DFT results

Ba3SrPd4Te4 (space group C2) | HSE | formation energy -1.43 eV per atom
HfTi3Pt6Ni6 (space group Fmm2) | r²SCAN | formation energy -0.77 eV per atom
Fr4Zn2Cd2SbAs3 (space group Imm2) | GGA-PBEsol | formation energy -0.29 eV per atom
titanium niobium sulfide (Ti3NbS8) (space group P-3m1, No. 164) | r²SCAN+rVV10 (remark: doubtful: it includes the strain energy of another functional's geometry) | formation energy -1.48 eV per atom
magnesium zirconium nitride (MgZr2N) (space group R3m, No. 160) | DFT-LDA (remark: doubtful: it includes the strain energy of another functional's geometry) | formation energy -1.07 eV per atom
Hf3Ti2W intermetallic (space group Cmmm, No. 65) | r²SCAN | formation energy 0.12 eV per atom
CaTaNO2 (space group Pmc21, No. 26) | GGA-PBEsol | formation energy -2.49 eV per atom
SrAgZn2In (space group Imm2) | optPBE-vdW (remark: doubtful: it includes the strain energy of another functional's geometry) | formation energy -0.26 eV per atom
YCuSTe (space group R-3m, No. 166) | MS-B86bl (remark: doubtful: it includes the strain energy of another functional's geometry) | formation energy -1.14 eV per atom
Ag2Zn4AlGaO8 (space group Amm2) | MACE-MPA-0 (machine-learned potential) | formation energy -1.58 eV per atom
BaMgLa2O5 (space group Immm) | HSE | formation energy -3.19 eV per atom
AuCu2Zn intermetallic (space group I-4m2, No. 119) | r²SCAN | formation energy -0.12 eV per atom
zirconium palladium silicide (ZrPd2Si2) (space group Cmc21, No. 36) | PET-OMAD-S (machine-learned potential) | formation energy -0.87 eV per atom
Cu3Ni3Sb2 (space group Fmmm) | revTPSS (remark: doubtful: it includes the strain energy of another functional's geometry) | formation energy -0.07 eV per atom
titanium ruthenium silicide (TiRuSi) (space group Pnma, No. 62) | HSE (remark: doubtful: it includes the strain energy of another functional's geometry) | formation energy -1.01 eV per atom
Ca6CuPd2Au3 (space group Cmmm) | GGA-PBEsol | formation energy -0.59 eV per atom